Simulation summary

compound	case	method	remark	result
hydroxylated monoclinic HfO2(-111), with 2.3 terminal OH and 2.3 bridging OH per nm²	O atom (bonded to N, and to Hf of the surface) of intact adsorbed Co(CO)3(NO), coverage 0.76 per nm²	PBEsol ΔSCF on r²SCAN+rVV10 geometries	not checked against measurements; a bond of the surface opens	O 1s binding energy minus that of O bonded to N in gaseous Co(CO)<sub>3</sub>(NO) -2.41 eV
amorphous indium zinc oxide with an atomic In:Zn ratio of 1:2	O atom (neighbours Zn at 2.00 Å (which has 3 O), Zn at 2.02 Å (4 O), In at 2.11 Å (4 O), In at 2.31 Å (6 O); 2.66 Å from the defect) at an O vacancy (charge 0; the missing O was bonded to 2 In and 2 Zn; nearest metals In at 1.8 Å, Zn at 1.8 Å, Zn at 2.5 Å, In at 2.7 Å and Zn at 3.1 Å)	LAK ΔSCF on r²SCAN geometries	not checked against measurements; a learned potential made the glass	O 1s core-level shift (CLS) from the mean O binding energy in the pristine film 0.41 eV